Calculated properties

1. Ru(cyclo[CCHCHCHCHCH]) adsorbed on Ru/Si-terminated CsCl-type RuSi(110): rev-vdW-DF2 minimum bond length from adsorbed-species ruthenium to surface silicon 2.37 Å, shortest Ru-Ru bond length at the adsorbate/surface interface 2.77 Å, minimum bond length from adsorbed-species carbon to surface ruthenium 2.12 Å, d_max(Ru-C) within the adsorbate 2.34 Å, longest intra-adsorbate C-C bond length 1.45 Å